DFT results

| Compound | Symmetry | Method | Result |
|---|---|---|---|
| AuCuS2Se2 | P21/m | r2SCAN | conduction-band density-of-states effective mass 1.0 m₀; CB effective density of states at room temperature 2.5e+19 cm⁻³; splitting between the lowest and second-lowest conduction bands 0.73 eV; effective mass of holes 0.87 m₀; hole density-of-states effective mass 1.5 m₀; N_v at room temperature 4.8e+19 cm⁻³ |
| Sr3MgCoO6 | C2/c | r2SCAN+U | conduction-band density-of-states effective mass 7.2 m₀; CB effective density of states at room temperature 4.8e+20 cm⁻³; energy of the next same-spin conduction band above the lowest conduction band 0.00 eV; opposite-spin CB edge relative to the overall CB minimum 0.27 eV; effective mass of holes 5.0 m₀; hole density-of-states effective mass 3.6 m₀ |
| C18H20N4O6 | P-1 | r2SCAN+rVV10 | conduction-band density-of-states effective mass 8.3 m₀; CB effective density of states at room temperature 5.9e+20 cm⁻³; splitting between the lowest and second-lowest conduction bands 1.16 eV; effective mass of holes 8.8 m₀; hole density-of-states effective mass 9.6 m₀; N_v at room temperature 7.5e+20 cm⁻³ |
| bismuth zinc titanate | Amm2 | r2SCAN | conduction-band density-of-states effective mass 0.79 m₀; CB effective density of states at room temperature 1.8e+19 cm⁻³; splitting between the lowest and second-lowest conduction bands 1.02 eV; effective mass of holes 3.9 m₀; hole density-of-states effective mass 9.1 m₀; N_v at room temperature 6.9e+20 cm⁻³ |
| Cl2O8Se2Sr2 | C2/m | r2SCAN | conduction-band density-of-states effective mass 4.7 m₀; CB effective density of states at room temperature 2.6e+20 cm⁻³; splitting between the lowest and second-lowest conduction bands 2.39 eV; effective mass of holes 3.8 m₀; hole density-of-states effective mass 6.2 m₀; N_v at room temperature 3.9e+20 cm⁻³ |
| CoF6K2Li | Immm | r2SCAN+U | conduction-band density-of-states effective mass 14 m₀; CB effective density of states at room temperature 1.2e+21 cm⁻³; energy of the next same-spin conduction band above the lowest conduction band 0.16 eV; effective mass of holes 25 m₀; hole density-of-states effective mass 17 m₀; N_v at room temperature 1.8e+21 cm⁻³ |
| I6NbRb2 | C2/m | r2SCAN+rVV10 | conduction-band density-of-states effective mass 5.4 m₀; CB effective density of states at room temperature 3.1e+20 cm⁻³; energy of the next same-spin conduction band above the lowest conduction band 0.00 eV; effective mass of holes 4.1 m₀; hole density-of-states effective mass 5.3 m₀; N_v at room temperature 3.1e+20 cm⁻³ |
| CuFeO4Rh | C2221 | r2SCAN+U | conduction-band density-of-states effective mass 5.4 m₀; CB effective density of states at room temperature 3.2e+20 cm⁻³; energy of the next same-spin conduction band above the lowest conduction band 0.00 eV; opposite-spin CB edge relative to the overall CB minimum 1.27 eV; effective mass of holes 4.2 m₀; hole density-of-states effective mass 4.4 m₀ |
| NaAtBr2 | R-3m | r2SCAN+rVV10 | conduction-band density-of-states effective mass 0.63 m₀; CB effective density of states at room temperature 1.3e+19 cm⁻³; splitting between the lowest and second-lowest conduction bands 3.05 eV; effective mass of holes 1.8 m₀; hole density-of-states effective mass 3.1 m₀; N_v at room temperature 1.4e+20 cm⁻³ |
| BaNiS4Sc2 | Cmcm | r2SCAN | conduction-band density-of-states effective mass 2.1 m₀; CB effective density of states at room temperature 7.8e+19 cm⁻³; splitting between the lowest and second-lowest conduction bands 0.00 eV; effective mass of holes 0.99 m₀; hole density-of-states effective mass 1.1 m₀; N_v at room temperature 2.8e+19 cm⁻³ |
| C7H9CuNO7P2 | P-1 | r2SCAN+rVV10 | conduction-band density-of-states effective mass 25 m₀; CB effective density of states at room temperature 3.1e+21 cm⁻³; energy of the next same-spin conduction band above the lowest conduction band 1.07 eV; effective mass of holes 18 m₀; hole density-of-states effective mass 8.3 m₀; N_v at room temperature 6e+20 cm⁻³ |
| CsLaCoO4 | P21/m | r2SCAN+U | conduction-band density-of-states effective mass 15 m₀; CB effective density of states at room temperature 1.4e+21 cm⁻³; energy of the next same-spin conduction band above the lowest conduction band 0.00 eV; effective mass of holes 49 m₀; hole density-of-states effective mass 20 m₀; N_v at room temperature 2.2e+21 cm⁻³ |
| Nd3O7Ta | Cmcm | r2SCAN | conduction-band density-of-states effective mass 5.3 m₀; CB effective density of states at room temperature 3e+20 cm⁻³; splitting between the lowest and second-lowest conduction bands 0.02 eV; effective mass of holes 1.9 m₀; hole density-of-states effective mass 2.4 m₀; N_v at room temperature 9.5e+19 cm⁻³ |
| AmB2F8 | C2/m | r2SCAN | conduction-band density-of-states effective mass 0.45 m₀; CB effective density of states at room temperature 7.5e+18 cm⁻³; energy of the next same-spin conduction band above the lowest conduction band 1.25 eV; opposite-spin CB edge relative to the overall CB minimum 0.75 eV; hole density-of-states effective mass 38 m₀; N_v at room temperature 5.9e+21 cm⁻³ |
| potassium gallium hydride | Pnma | r2SCAN | conduction-band density-of-states effective mass 2.5 m₀; CB effective density of states at room temperature 1e+20 cm⁻³; splitting between the lowest and second-lowest conduction bands 0.00 eV; effective mass of holes 1.8 m₀; hole density-of-states effective mass 4.3 m₀; N_v at room temperature 2.2e+20 cm⁻³ |
| CdF6Rh | R-3 | r2SCAN | conduction-band density-of-states effective mass 7.9 m₀; CB effective density of states at room temperature 5.6e+20 cm⁻³; energy of the next same-spin conduction band above the lowest conduction band 2.32 eV; opposite-spin CB edge relative to the overall CB minimum 2.00 eV; effective mass of holes 9.4 m₀; hole density-of-states effective mass 17 m₀ |
| Ca3MgSn2 | Ibam | r2SCAN | conduction-band density-of-states effective mass 0.68 m₀; CB effective density of states at room temperature 1.4e+19 cm⁻³; splitting between the lowest and second-lowest conduction bands 0.12 eV; effective mass of holes 0.89 m₀; hole density-of-states effective mass 1.7 m₀; N_v at room temperature 5.7e+19 cm⁻³ |
| Rb2B10O14(OH)4·H2O | P-1 | r2SCAN | conduction-band density-of-states effective mass 0.57 m₀; CB effective density of states at room temperature 1.1e+19 cm⁻³; splitting between the lowest and second-lowest conduction bands 0.75 eV; effective mass of holes 14 m₀; hole density-of-states effective mass 9.6 m₀; N_v at room temperature 7.5e+20 cm⁻³ |
| SrGaAlSe4 | P4/nbm | r2SCAN+rVV10 | conduction-band density-of-states effective mass 0.35 m₀; CB effective density of states at room temperature 5.3e+18 cm⁻³; splitting between the lowest and second-lowest conduction bands 1.78 eV; effective mass of holes 0.83 m₀; hole density-of-states effective mass 2.7 m₀; N_v at room temperature 1.1e+20 cm⁻³ |
| EuHf4La3O14 | R-3m | r2SCAN | conduction-band density-of-states effective mass 6.6 m₀; CB effective density of states at room temperature 4.2e+20 cm⁻³; energy of the next same-spin conduction band above the lowest conduction band 3.88 eV; opposite-spin CB edge relative to the overall CB minimum 3.77 eV; effective mass of holes 5.1 m₀; hole density-of-states effective mass 5.9 m₀ |
| Ca13F43Sc6 | R3 | r2SCAN | conduction-band density-of-states effective mass 19 m₀; CB effective density of states at room temperature 2.2e+21 cm⁻³; energy of the next same-spin conduction band above the lowest conduction band 0.00 eV; opposite-spin CB edge relative to the overall CB minimum 0.25 eV; hole density-of-states effective mass 10 m₀; N_v at room temperature 8.5e+20 cm⁻³ |
| Ba2AgAs | R-3m | r2SCAN+rVV10 | conduction-band density-of-states effective mass 0.81 m₀; CB effective density of states at room temperature 1.8e+19 cm⁻³; splitting between the lowest and second-lowest conduction bands 0.86 eV; effective mass of holes 2.5 m₀; hole density-of-states effective mass 7.5 m₀; N_v at room temperature 5.2e+20 cm⁻³ |
| SrF2 | Pnma | r2SCAN | conduction-band density-of-states effective mass 0.50 m₀; CB effective density of states at room temperature 8.8e+18 cm⁻³; splitting between the lowest and second-lowest conduction bands 0.69 eV; effective mass of holes 5.0 m₀; hole density-of-states effective mass 6.5 m₀; N_v at room temperature 4.1e+20 cm⁻³ |
| FrO6SbU | Imma | r2SCAN | conduction-band density-of-states effective mass 19 m₀; CB effective density of states at room temperature 2.1e+21 cm⁻³; splitting between the lowest and second-lowest conduction bands 0.00 eV; effective mass of holes 1.7 m₀; hole density-of-states effective mass 1.6 m₀; N_v at room temperature 4.9e+19 cm⁻³ |
| K2Se5 | P212121 | r2SCAN+rVV10 | conduction-band density-of-states effective mass 1.4 m₀; CB effective density of states at room temperature 4.1e+19 cm⁻³; splitting between the lowest and second-lowest conduction bands 0.26 eV; effective mass of holes 3.3 m₀; hole density-of-states effective mass 5.2 m₀; N_v at room temperature 3e+20 cm⁻³ |
| PbTcO4Cl | Pmn21 | r2SCAN | conduction-band density-of-states effective mass 9.4 m₀; CB effective density of states at room temperature 7.3e+20 cm⁻³; splitting between the lowest and second-lowest conduction bands 0.00 eV; effective mass of holes 3.2 m₀; hole density-of-states effective mass 4.2 m₀; N_v at room temperature 2.1e+20 cm⁻³ |
| LiTlCeBr6 | P-31c | r2SCAN+rVV10 | conduction-band density-of-states effective mass 37 m₀; CB effective density of states at room temperature 5.8e+21 cm⁻³; splitting between the lowest and second-lowest conduction bands 0.00 eV; effective mass of holes 0.93 m₀; hole density-of-states effective mass 0.90 m₀; N_v at room temperature 2.1e+19 cm⁻³ |
| CeHf7O16 | P-1 | r2SCAN | conduction-band density-of-states effective mass 23 m₀; CB effective density of states at room temperature 2.7e+21 cm⁻³; splitting between the lowest and second-lowest conduction bands 0.02 eV; effective mass of holes 3.1 m₀; hole density-of-states effective mass 5.8 m₀; N_v at room temperature 3.5e+20 cm⁻³ |
| C12H9BrClN3O3 | Cc | r2SCAN+rVV10 | conduction-band density-of-states effective mass 11 m₀; CB effective density of states at room temperature 9.4e+20 cm⁻³; splitting between the lowest and second-lowest conduction bands 0.00 eV; effective mass of holes 11 m₀; hole density-of-states effective mass 8.5 m₀; N_v at room temperature 6.3e+20 cm⁻³ |
| Ac3Co2NaO9 | P321 | r2SCAN+U | conduction-band density-of-states effective mass 2.3 m₀; CB effective density of states at room temperature 8.5e+19 cm⁻³; energy of the next same-spin conduction band above the lowest conduction band 0.45 eV; effective mass of holes 3.5 m₀; hole density-of-states effective mass 2.7 m₀; N_v at room temperature 1.1e+20 cm⁻³ |
| CsRb2CrH6 | Fm-3m | r2SCAN | conduction-band density-of-states effective mass 1.4 m₀; CB effective density of states at room temperature 4.3e+19 cm⁻³; energy of the next same-spin conduction band above the lowest conduction band 0.70 eV; VB1–VB2 splitting in the spin channel of the VBM 0.00 eV |
| AgBaSe2TeY | Cmcm | r2SCAN+rVV10 | conduction-band density-of-states effective mass 0.98 m₀; CB effective density of states at room temperature 2.4e+19 cm⁻³; splitting between the lowest and second-lowest conduction bands 0.22 eV; effective mass of holes 0.53 m₀; hole density-of-states effective mass 0.72 m₀; N_v at room temperature 1.5e+19 cm⁻³ |